Simulation summary

A neutral Pd antisite on the Hg site (Pd_Hg) in Pd₂SbHg [Fm3̄m, no. 225] (32-atom supercell, referenced to the pure elements) was studied in PBEsol (remark: doubtful: it includes the strain energy of another functional's geometry), where its defect formation energy equals -0.1 eV.
Within WC, Au₃Y₃Se₄S₂ [R3, no. 146] is found to have a volume of 25 Å³/atom.
A neutral vacant Zr site (Va_Zr) (15-fold site) in Zr₆P₂O [C2/m, no. 12] (27-atom host supercell) was studied in PBEsol, where its density of states within about 0.4 eV of the Fermi level equals 0.642 states/eV per atom.
Within PBE+D3(BJ), the (112̄0) facet of ordered Na₀.₇₅Li₀.₂₅S [P6̄m2, no. 187] (slab thickness = 10.8 Å) is found to have an ionization energy of 4.2 eV.
A sheet of TiSnSe4 [P21/m] (2 layers) was studied in r2SCAN+rVV10, where its ionization energy equals 5.8 eV.
BaTiS₂O [P4/mmm, no. 123] was studied in MACE-MPA-0 (machine-learned potential) (remark: doubtful: the cell and its end members may not have kept one structure), where its energy of mixing from BaTiO3 and BaTiS3 in the Pm-3m structure equals 26.64 meV/atom.
A neutral Ta-on-Nb antisite in Ta3Nb [Fm-3m] (32-atom cell) was studied in r2SCAN+rVV10, where its density of states within about 0.4 eV of the Fermi level equals 1.247 states/eV per atom.
L10 PdPt [P4/mmm, no. 123] was studied in PBEsol, where its lattice constant a equals 2.754 Å, its lattice constant c equals 3.888 Å, its density equals 16.98 g/cm³, its mean distance to the nearest neighbour equals 2.752 Å and its shortest distance between two atoms equals 2.752 Å.
The (111) facet of Nb (niobium) [Im3̄m, no. 229] (slab thickness = 4.7 Å) was studied in r2SCAN, where its density of states within about 0.2 eV of the Fermi level equals 0.834 states/eV per atom.
The (11-20) surface of TlBiSeTe [R3m] (8.7 Å film) was studied in optB88-vdW, where its ionization energy equals 4.7 eV.
ScZnInO4 [R3m] was studied in PBEsol (remark: without LO-TO splitting), where its top optical phonon equals 622 cm-1.
InGa₂Al₃As₂P₄ [P1, no. 1] was studied in optB88-vdW, where its calculated band gap equals 1.5 eV.
The (001) facet of MnP-type nickel germanide (slab thickness = 8.6 Å) was studied in PBEsol, where its surface energy equals 1.7 J/m2.
Within PBE, Zn incorporated on the Sn sublattice (Zn_Sn) in Au₅Sn [R32, no. 155] (substitution level 1/4) (remark: doubtful: it includes the strain energy of another functional's geometry) is found to have a substitution energy of -0.1 eV.
GeTiO₄ [Pmmm, no. 47] was studied in PBEsol, where its shear modulus (Hill average) equals 118.9 GPa and its Young's modulus (Hill average) equals 303.3 GPa.
The (0001) surface of hcp Ag [P63/mmc] (14.1 Å film) was studied in RPBE, where its work function equals 4.3 eV. Measurements on Ag (phase not stated) find a work function of 4.64 eV (one particular crystal face).
Within PBEsol, ordered W₀.₅Mo₀.₅ [Cmmm, no. 65] is found to have a density of states within about 0.2 eV of the Fermi level of 0.539 states/eV per atom and a mean Fermi velocity of 7.775 10⁵ m/s.
Within PBEsol, a neutral interstitial O atom (Oᵢ) in PbFCl-type CaFBr [P4/nmm, no. 129] (24-atom supercell, referenced to the pure elements) is found to have a defect formation energy of 0.5 eV.
Within PBE, Sc on a lattice site (Sc_Ti) in alpha-titanium [P6₃/mmc, no. 194] (substitution level 1/36) is found to have a substitution energy of 0.2 eV.
Ta₂VB₆ [R3̄m, no. 166] was studied in r2SCAN (remark: doubtful), where its density of states within about 0.4 eV of the Fermi level equals 0.374 states/eV per atom.
B incorporated on the O sublattice (B_O) in spinel LiTi₂O₄ (doped with 12.5% boron) was studied in PBEsol, where its lattice constant a equals 8.461 Å, its mean distance from the doped site to its 4 nearest neighbours equals 2.146 Å and its change in volume per atom equals 3.716 %.
Within PW91, the (11-20) surface of Pd2BiSb [P-6m2] (6.3 Å film) is found to have a work function of 4.4 eV.
Within MS2, the (010) facet of GaAl₂As₂P [Cm, no. 8] (slab thickness = 6.0 Å) is found to have an electron affinity of 5.0 eV.
Within PBEsol, the (001) facet of wolframite nickel tungstate (slab thickness = 7.4 Å) is found to have a surface energy of 1.4 J/m2.
The (001) facet of rocksalt hafnium nitride (slab thickness = 13.6 Å) was studied in PBE, where its surface energy equals 1.4 J/m2.
Within PBEsol, Bi incorporated on the Re sublattice (Bi_Re) in a sheet of TiReS₄ (biaxial strain ε∥ = -0.75%, Bi doping level 25%) (remark: doubtful: the average over energy may be far from the value at the Fermi level itself, and can even change the other way) is found to have a density of states within about 0.4 eV of the Fermi level of 0.360 states/eV per atom.
A (0001)-oriented slab of Pb (lead) (thickness ≈ 12 Å, Ge substituted for the outermost Pb) was studied in PBEsol+SOC, where its density of states within about 0.2 eV of the Fermi level equals 0.482 states/eV per atom.
A neutral vacant P site (Va_P) (site 2 of 3) in Al₆P₅As [Pmm2, no. 25] (24-atom supercell, referenced to the pure elements) was studied in r2SCAN (remark: doubtful: it includes the strain energy of another functional's geometry), where its defect formation energy equals 4.8 eV.
Within PBEsol, the (010) surface of WMoC [Pna21] (12.2 Å film) (remark: doubtful: it includes the strain energy of another functional's geometry) is found to have a surface energy of 3.4 J/m2.
Cd incorporated on the Al sublattice (Cd_Al) (next to 3 As and 1 P) in In₂Al₂P₃As [R3m, no. 160] (substitution level 1/8) was studied in LDA (remark: doubtful), where its net spin moment of the cell equals 0.001 μB and its largest spin moment on one atom equals 0.000 μB.
The (112̄0) facet of Ti₂TaW₃ [P3m1, no. 156] (slab thickness = 4.5 Å) was studied in r2SCAN, where its mean distance to the nearest neighbour equals 2.564 Å, its distance between the film's outermost nuclei equals 2.246 Å and its shortest distance between two atoms equals 2.510 Å.
Within revTPSS, a sheet of In3Al2GaSe6 (remark: doubtful) is found to have an electron affinity of 3.8 eV.